Computed values

Task: estimate the PET-OMat-S (machine-learned potential) result for Zr₃Ni₄Ge₄ (Immm).
Answer: Hill shear modulus 77.70 GPa, VRH Young's modulus 198.7 GPa, Poisson's ratio (Voigt–Reuss–Hill average) 0.279, polycrystalline longitudinal sound velocity 5.657 km s⁻¹, speed of sound (shear waves, polycrystal) 3.133 km s⁻¹ and Debye temperature from elastic constants 419.1 K

Task: estimate the PET-OMAD-S (machine-learned potential) result for YHf₂N₃ (I4/mmm).
Answer: Hill shear modulus 158.1 GPa, VRH Young's modulus 385.5 GPa, elastic modulus C11 414.2 GPa, elastic modulus C12 176.7 GPa, elastic modulus C13 89.89 GPa and elastic modulus C33 519.7 GPa